With r2SCAN, we obtain for charge-compensated Y/Si co-doped polar orthorhombic ZrO<sub>2</sub> (Pca2_1) with Y on 6.25% and Si on 3.12% of cation sites and vacancies on 1.56% of O sites (fully relaxed (zero stress), one Zr<sub>29</sub>Y<sub>2</sub>SiO<sub>63</sub> SQS realization, single ferroelectric domain, Voigt axes 1 ∥ long lattice vector and 3 ∥ P counted from fluorite) (remark: not checked against measurements) an elastic stiffness C<sub>11</sub> of 313 GPa, an elastic stiffness C<sub>22</sub> of 364 GPa, an elastic stiffness C<sub>33</sub> of 368 GPa, an elastic stiffness C<sub>23</sub> of 123 GPa, an elastic stiffness C<sub>13</sub> of 105 GPa and an elastic stiffness C<sub>12</sub> of 125 GPa.
With ωB97X-D3(BJ), we obtain for gaseous SbCl3(PH3) (name: trichloro(phosphine)antimony) a ZPVE of 0.810 eV, a lowest harmonic frequency of 29 cm^-1 and a maximum harmonic vibrational wavenumber of 2506 cm^-1.